First-principles data

low-density non-crystalline InGaZnO4 (mass density 5.24 g/cm³), O atom (bonded to 1 In, 1 Ga and 1 Zn; 3.18 Å from the defect) at interstitial H (charge -1; as a hydroxyl; nearest metals Zn at 2.4 Å, In at 2.6 Å, In at 3.0 Å, Ga at 3.2 Å and Ga at 3.2 Å) by LAK on r²SCAN geometries (remark: such values missed their lab check; a learned potential made the glass; metals trap two of the electrons, and in HSE06 such forms are almost never as stable as charge +1; includes a lasting rearrangement of the glass) -> quadrupole coupling C_Q of ¹⁷O 4.83 MHz